We ran DFT-r2SCAN on lanthanum nickel palladium antimonide (La2NiPdSb2) (space group P-6m2) and found that its Pd 4d PDOS per atom integrated over occupied states is 9.3, its centroid of the occupied Pd 4d PDOS (EF = 0) is -3.46 eV, its Sb 5s PDOS per atom integrated over occupied states is 1.5, its centroid of the occupied Sb 5s PDOS (EF = 0) is -9.96 eV, its Sb 5p PDOS per atom integrated over occupied states is 3.7 and its centroid of the occupied Sb 5p PDOS (EF = 0) is -3.13 eV. We ran DFT-r2SCAN on Nb4SnC2N (space group P-6m2) and found that its C 2p PDOS per atom integrated over occupied states is 3.2, its centroid of the occupied C 2p PDOS (EF = 0) is -5.01 eV, its N 2p PDOS per atom integrated over occupied states is 4.1 and its centroid of the occupied N 2p PDOS (EF = 0) is -4.92 eV.